1. LaSc4InN6 (C2/m): MACE-MPA-0 (machine-learned potential) volume per atom 12.9 A^3/atom
2. Cd4SeTe3 (Cm): PET-OMat-S+D3(BJ) (machine-learned potential) volume per atom 33.1 A^3/atom
3. lanthanum lutetium oxide (P2_1/m): DFT (PBE) volume per atom 14.8 A^3/atom
4. Ba4Hf2ZrPbO12 (I4/mmm): r2SCAN meta-GGA volume per atom 14.9 A^3/atom
5. K8Sb5P (Cm): DFT (PBE) volume per atom 39.7 A^3/atom
6. Cd4HgZnSe3Te3 (Cm): DFT (PBEsol) volume per atom 30.2 A^3/atom
7. MgHfN2 (I-42d): DFT (PBE) volume per atom 14.2 A^3/atom
8. Ni2GeSi (P2_1): PET-OMat-S (machine-learned potential) volume per atom 12.3 A^3/atom